Sr2CdAuZn4 in Pm by DFT (r2SCAN) => mean distance from the Sr site to its 17 nearest neighbours 3.452 Å